First-principles data

* ordered Hf0.4Zr0.6N(100) surface (space group C2/m), 9.3 Å film: r²SCAN+SOC electron work function 3.94 eV
* WC-type NbN (space group P-6m2), (11-20) surface, 5.9 Å film: r²SCAN electron work function 4.11 eV [lab value: NbN (phase not stated): work function 3.92 eV]
* cubic cadmium fluoride(111) surface, 15.8 Å film: r²SCAN IP 8.60 eV [lab value: CdF2 (Fm-3m): ionisation energy 11.7 eV (photoemission threshold, UPS)]
* CsCl-type cobalt monosilicide, ruthenium on the cobalt site (Ru_Co), 1 in 16: r²SCAN (remark: doubtful) total spin moment per cell 14.24 μB
* ordered V3Ge0.5Si0.5 (space group Pm-3): r²SCAN (remark: doubtful) density of electronic states g(E) within roughly 0.4 eV on either side of the Fermi level 1.062 states/eV per atom
* wurtzite GaN (space group P63mc), neutral Ga vacancy, 36-atom cell: PBE mean outward NN displacement Δr around the defect 0.199 Å, displacement d_max of the most displaced host atom 0.228 Å
* LaBiAl2O6 (space group I-42m): PET-MAD-S 1.6 (machine-learned potential) average volume per atom 10.7 A^3/atom
* HfZrCN(11-20) surface (space group R3m), 6.5 Å film: r²SCAN electron work function 3.26 eV
* Sr2CaMgC4O12 (space group Pm): PBEsol (remark: doubtful: it includes the strain energy of another functional's geometry) ΔH_mix relative to SrCaC2O6 (Pmc21) and SrMgC2O6 (Pmc21) -6.640 meV atom⁻¹
* B3Sb2As(100) surface (space group Imm2), 3.6 Å film: SCAN (remark: doubtful: it includes the strain energy of another functional's geometry) E_surf 1.01 J m-2
* Sc3Al2GaN6 (space group R3): HSE06 calculated max. energy gap near E_F 4.110 eV, calculated electronic gap between occupied and empty levels 4.110 eV
* MgZn3O4 (space group Cm), Mn substituting for Zn (site 1 of 3), under -2.4% of biaxial strain in the (11-20) plane, 1 in 12: PBEsol a 5.488 Å, cell parameter along the b axis 3.354 Å, unit-cell parameter c 10.10 Å, ⟨d_NN⟩ (dopant site, 4-fold coordination) 2.001 Å, ΔV_atom/V_atom 0.494 %
* Ti2NbN3 (space group Immm), neutral vacant niobium site (Va_Nb), 30-atom cell: PBE mean outward NN displacement Δr around the defect 0.023 Å, displacement d_max of the most displaced host atom 0.152 Å
* Ca2NH (calcium nitride hydride) (space group P-3m1), (11-20) face, 10.4 Å film: LDA (remark: doubtful: it includes the strain energy of another functional's geometry) E_surf 1.12 J m-2
* B2CS (space group R3m): PBEsol calculated band-gap energy 0.77 eV
* YInGa4Al2N8 (space group Cm): PBEsol m_e* 0.18 m₀